Simulation summary

(1-102) face of alpha-phase Al2O3, hydroxylated to 4.1 terminally bound and 4.1 bridge-bonded OH per nm², surface Al atom (bonded to 6 O; 1.5 Å below the surface's top heavy atom; one of 5 alike) by PBEsol ΔSCF on r²SCAN+rVV10 geometries => XPS chemical shift of Al 2p3/2 from the substrate component 0.22 eV
OH-terminated α-cristobalite SiO2(101) bearing 4.9 single Si–OH groups per square nanometer, C atom (in C4H10AlO4; bonded to 2 O and 2 C) of the adsorbed product of the step O-AlMe(OiPr)* + O3 → O-AlMe(OCMe2-OOOH)* (earlier: AlMe2(OiPr) monomer binds at O-H and loses Me as CH4), adsorbate coverage of 0.61 per nm² by r²SCAN ΔSCF on r²SCAN+rVV10 geometries (remark: not checked against measurements; the product may have lower forms) => E_B(C 1s) − E_B(C 1s of C bonded to H, O and 2 C in gaseous AlMe2(OiPr)) 1.39 eV, initial-state part of the C 1s shift (relative to C bonded to H, O and 2 C in gaseous AlMe2(OiPr)) 2.15 eV, final-state (screening) part of the C 1s shift (relative to C bonded to H, O and 2 C in gaseous AlMe2(OiPr)) -0.76 eV
bare NiAl(110), Si atom (bonded to H and Cl, and to 2 Ni of the surface) of intact adsorbed SiH3Cl, coverage 1.08 per nm² by RPBE ΔSCF on r²SCAN+rVV10 geometries (remark: its lab check passed, but had no case like this; partly dissociated, with a bond stretched by over 18%; at best metastable, as a reacted form is lower) => Si 2p3/2 core-electron binding energy (CEBE) from E_F on a scale anchored to one measured line 100.76 eV
Al3Ni2 in P-3m1, No. 164, randomly placed Ni vacancies, 3.0 defects per 100 lattice sites, i.e. 8% of the Ni sublattice, static lattice, directionally averaged by PBEsol + Kubo-Greenwood (remark: not checked against measurements) => ρ_0 19.9 μΩ-cm, residual electrical resistivity normalized by defect concentration 6.6 μΩ cm per % of sites
CH3C(C)(CH2)NH2(ads) → CH3C(C)NH2(ads) + CH2(ads) on Co(0001) by harmonic transition-state theory on RPBE//rev-vdW-DF2 => log10 k_fwd (s⁻¹) at 200 °C 8.1, log10 k_fwd (s⁻¹) at 300 °C 9.0, log10 k_fwd (s⁻¹) at 400 °C 9.6, 300 °C reverse rate constant per site at unit coverages, log10(k/s⁻¹) 6.3
amorphous In-Zn oxide (In:Zn = 1:1), H atom (of a hydroxyl; nearest O at 0.971 and 2.27 Å; its O has In at 2.24 Å (which has 5 O), In at 2.31 Å (5 O), In at 2.52 Å (6 O)) at interstitial H (charge -1; as a hydroxyl; nearest metals In at 2.7 Å, In at 2.7 Å, In at 2.9 Å, In at 3.1 Å and Zn at 3.1 Å) by DFT (r2SCAN) (remark: such values missed their lab check, which had only other elements; a learned potential made the glass; it may ionize in a larger cell; metals trap two of the electrons, and in HSE06 such forms are almost never as stable as charge +1; includes a lasting rearrangement of the glass) => NQCC C_Q for ²H 0.288 MHz, η_Q 0.04
Ta (elemental tantalum) in Im-3m, No. 229, W on Ta's site at the 1/2⟨111⟩ edge dislocation, b = 1/2⟨111⟩, ξ ∥ ⟨112⟩, (110) glide plane, defect repeated periodically every 8.0 Å along the line by RPBE on PBEsol geometries (remark: the same calculation in r2SCAN missed its lab check) => dislocation binding energy E_b (E_b > 0 means attraction) 0.08 eV
amorphous HfO2 with 6.7 OH per nm², reaction Hf(NMe2)4 → HfC8H24N4(H)* (in which the surface's O-H bond parts, with what it took from the surface in brackets; Hf(NMe2)4 = tetrakis(dimethylamido)hafnium) at a full inhibitor layer of butylphosphonic acid (bound by BuPO3H2 + OH* → PC4H10O3* + H2O; 3.3 per nm²), 1.19 nm² cell, gas at 10 Pa by transition-state theory on optB88-vdW//r²SCAN+rVV10 (remark: not checked against measurements; a product has no bond to the surface, and might desorb; an unconfirmed saddle; one patch of a glass that a learned potential made; the product can fall back, so it assumes a further step that takes 1 s; with estimated vibrations) => log₁₀ of the net reaction rate per surface site (s⁻¹) at 150 °C, side reactions ignored -21.7, log₁₀ of the net reaction rate per surface site (s⁻¹) at 250 °C, side reactions ignored -21.5, log₁₀ of the net reaction rate per surface site (s⁻¹) at 350 °C, side reactions ignored -21.4
amorphous phase of In-Ga-Zn-O with 4:2:3 cation stoichiometry, O atom (bonded to 3 In and 1 Zn; 3.33 Å from the defect) at interstitial H (charge -1; as a hydroxyl; nearest metals Ga at 2.4 Å, Zn at 2.6 Å, Zn at 2.8 Å, In at 2.9 Å and Ga at 3.0 Å) by HSE06 on r²SCAN geometries (remark: such values missed their lab check; a learned potential made the glass; metals trap two of the electrons, and in HSE06 such forms are almost never as stable as charge +1) => ¹⁷O quadrupolar coupling constant C_Q -2.03 MHz
TiN(100) (clean surface), tricarbonyl(trimethylenemethane)ruthenium adsorbed on a full inhibitor layer of butanethiol (bound by BuSH → C4H9S* + ½ H2; 5.6 per nm²), 1.78 nm² periodic slab model by r²SCAN+rVV10 (remark: its electronic state is in doubt; the reference layer relaxed to a lower form) => minimum O(molecule)–H(inhibitor) distance 2.55 Å, z(Ru, precursor) − z(top heavy atom, undisturbed layer) 3.9 Å, net QTAIM (Bader) charge of the adsorbed species -0.01 e
tetragonal (P42/nmc) ZrO2 with Zn on 3.12% of the cation sites and compensating vacancies on 1.56% of the O sites, clamped to the polar phase's (001) plane at -2% biaxial strain, in its own lowest orientation, one quasi-random Zr31ZnO63 cell by r²SCAN+rVV10 => mean Born dynamical charge of Zn 2.36 e, mean Born dynamical charge of Zr 5.42 e, mean Born dynamical charge of O -2.70 e
bare (001) face of TiSi2 in the C54 structure (Strukturbericht notation), reaction [C4H10O3P]* + Ru(tmm)(CO)3 → [C4H10O3P]Ru(tmm)(CO)2* + CO (Ru(tmm)(CO)3 = tricarbonyl(trimethylenemethane)ruthenium) at a full inhibitor layer of butylphosphonic acid (bound by BuPO3H2 → PC4H10O3* + H*; 3.8 per nm²), less one molecule per cell,, 1.57 nm² periodic slab model by r²SCAN+rVV10 (remark: not checked against measurements; the slab has a lower form) => energy of the adsorbed products relative to the separated reactants 0.59 eV, overall reaction energy, separated reactants to separated products 0.76 eV
RuCl4 + BH3 → RuHCl3 + BH2Cl (gas-phase ligand exchange) by transition-state theory with Eckart tunneling on ωB97M-V//ωB97X-D3(BJ) (remark: not checked against measurements; in ωB97M-V at 300 °C it's limited by collisions, so only an upper bound; a ground state's spin is unsure; overstated, as the saddle lies below the reactants) => log₁₀ of the rate coefficient in cm³ molecule⁻¹ s⁻¹ at 100 °C in the high-pressure limit -9.2, log₁₀ of the rate coefficient in cm³ molecule⁻¹ s⁻¹ at 200 °C in the high-pressure limit -9.2, log₁₀ of the rate coefficient in cm³ molecule⁻¹ s⁻¹ at 300 °C in the high-pressure limit -9.1, log₁₀ of the rate coefficient in cm³ molecule⁻¹ s⁻¹ at 400 °C in the high-pressure limit -9.1
gas-phase dissociative electron attachment e⁻ + Ge(NMe2)4 → Ge(NMe2)3 + NMe2⁻ by r²SCAN-D4//ωB97X-D3(BJ) (remark: not checked against measurements) => thermochemical threshold E_th(0 K) 2.26 eV
Al(CH3CH(CH2)CH3)3 adsorbed on Al-terminated γ-TiAl(110) by r²SCAN+rVV10//rev-vdW-DF2 (remark: the same calculation in rev-vdW-DF2 missed its lab check; some starts fell apart, so it may be short-lived; the slab's lower magnetic state isn't used) => adsorption energy (negative values indicate binding) -1.29 eV, formation energy E_f with respect to solid aluminum and gaseous CH4 and H2 7.48 eV
rutile TiO2 with 2 Sc for Ti and 1 O vacancy in 8 formula units, lowest arrangement found, (110) film at +2% biaxial strain, space group Imm2, the ideal rutile cell's axes a ≤ b by DFT (LDA) (remark: not checked against measurements; functionals disagree on whether it's polar; for one orientation of the dopants; undoped rutile TiO2 comes out much too soft; includes local shifts around the defects) => mean Ti polar displacement ⟨u_a⟩ 0.034 Å, average Ti polar off-centering along b 0.034 Å, mean polar off-centring of titanium along the c axis 0.000 Å, ionic polarization calculated from formal charges 3.9 μC/cm2
ZnTe in F-43m, Li on Zn's site at the coherent twin boundary on (111), a rotation twin, charge -1 by HSE06 on r²SCAN geometries (remark: not checked against measurements) => dopant segregation energy at the site closest to the fault plane, taken from the side of the polar fault with the lower dopant energy, negative values meaning segregation is favored 0.002 eV
single interstitial Mo atom in a-Ta50Si20N30, geometry-optimized from the largest cavities, site average by DFT (r2SCAN) (remark: not checked against measurements; a learned potential made the glass; the glass settled further at some sites) => solution energy relative to bulk Mo 0.17 eV
Cl at the asymmetric 52.2° grain boundary (3 -4 0)/(2 -11 10) (Σ75) in fcc Cu, lowest-lying configuration found, 4.17 solute atoms nm⁻² by DFT (r2SCAN) (remark: the solute changed the boundary's structure) => minimum Cl-Cu internuclear distance 2.24 Å, mean net atomic charge of the Cl solutes from Bader analysis -0.59 e, average Voronoi volume of the Cl solute atoms 17.7 Å³
InGaZnO4 in P2/m, Pt on Ga's site, Ga and Zn ordered in rows, charge +2, spin 1/2, about C1 symmetry, nucleus: O with 1 Pt at 1.85 Å and 2 Zn at 2.10 to 2.13 Å, 1.85 Å from the atom with the most spin by PBEsol on HSE06 geometries => isotropic hyperfine parameter a for ¹⁷O -9.49 MHz, axial component of the ¹⁷O hyperfine tensor, (A∥ − A_iso)/2 -30.8 MHz, ¹⁷O quadrupolar coupling constant C_Q -10.8 MHz, local spin population from Voronoi analysis 0.182 electrons
organosilicate glass (SiCOH) with one methyl group to each Si (modelled as Si22C22O33H66), reaction Si-O + H2 → Si-H + H-O of one molecule with one Si-O bond, at one 1.64 Å bond picked for a low transition state, with the attacked Si bonded to 2 O and 2 C, and the leaving O to 2 Si at an angle of 137° to the bond by rev-vdW-DF2 on r²SCAN+rVV10 geometries (remark: not checked against measurements; the glass is a bond-switching model) => initial-state energy (molecule next to the bond) referenced to the free gas and the bare glass -0.02 eV
bare Mo(110), inhibitor layer of butyltrihydroxysilane (bound by Si(nBu)(OH)3 → SiC4H11O3* + ½ H2), 1.54 nm² cell by RPBE//r²SCAN+rVV10 (remark: r2SCAN+rVV10 missed its lab check on layers' densities and losses; its electronic state is in doubt) => full-layer coverage, until sites run out or further molecules gain over 1.7 eV less than the first 4.6 molecules per nm²
the gas-phase dissociative electron attachment e⁻ + ZnH(NEtMe) → Zn(NEtMe) + H⁻ by CCSD(T)//ωB97X-D3(BJ) (remark: not checked against measurements) => thermochemical threshold E_th(0 K) 2.80 eV
Si(100)-2×1 surface saturated with H–Si–Si–NH2 dimers, all oriented the same way within a row, C atom (in CO; bonded to O, and to N and Si of the surface) of reacted CO (turned into CH2NO (with NH2 from the slab, on Si)), adsorbate coverage of 0.85 per nm² by r²SCAN+rVV10 (remark: other products may be lower) => internuclear distance of the carbon-oxygen bond 1.23 Å, adsorbate–surface C–N bond length 1.34 Å, adsorbate–surface C–Si bond length 1.94 Å, vertical distance above the highest heavy atom of the adsorbate-free surface 0.2 Å